First-principles data

Cu3Ge4La2Pd (P-4m2), neutral Ge on the Cu site (5-fold site), 30 atoms per supercell / HISS / N(E) within ~0.4 eV of E_F: 0.290 states/eV per atom
Cl6KNiRh (P312), neutral interstitial Rh, relative to the pure elements, supercell of 27 atoms / PBEsol / formation energy: 2.45 eV
ordered W0.8Mo0.2S2 (R3m), substitutional P on the S site (site 5 of 10), 1 in every 30 substituted / r²SCAN+D3(BJ) / computed ε(lowest unoccupied) − ε(highest occupied): 0.000 eV
ordered Hf0.5Ti0.5Te2 (P2/m), 2D sheet, 3-layer / TASK / work function φ: 4.70 eV
ZrV4Ru5 (P4/mmm), (110) surface, 8.4 Å film / GAM / N(E) within ~0.2 eV of E_F: 1.082 states/eV per atom
NiO4Zn2 (Imma), neutral O-site vacancy (next to 2 Ni and 2 Zn), relative to the pure elements, supercell of 28 atoms / LDA (remark: doubtful: it includes the strain energy of another functional's geometry) / formation energy: 2.25 eV
PbO (plumbous oxide) (I4/m), substitutional Bi on the Pb site, 1 in every 12 substituted / rev-vdW-DF2 (remark: doubtful: it includes the strain energy of another functional's geometry) / substitution energy: 0.74 eV
Co2Ir2TiZn2Zr (P-4m2), neutral Zn-site vacancy (site 2 of 2), 32 atoms per supercell / r2SCAN / N(E) within ~0.4 eV of E_F: 0.392 states/eV per atom
S4SnTi (P-3m1), substitutional Al on the Ti site, 25% Al substitution / rVV10 / computed ε(lowest unoccupied) − ε(highest occupied): 0.000 eV
AuAlS2 (C2/m) / MACE-MPA-0 (machine-learned potential) / second-order elastic constant C44: 18.11 GPa / polycrystalline Poisson's ratio ν (Hill average): 0.332 / polycrystalline longitudinal elastic wave velocity v_l: 4.527 km/s / polycrystalline shear wave velocity: 2.271 km/s / elastic Debye temperature θ_D: 279.9 K
CdHg2Se3TeZn (Cm) / PBEsol / compression modulus: 51 GPa
RuSeTe(001) surface (P2_13), 9.2 Å slab / MS0 / computed minimum direct energy gap: 0.796 eV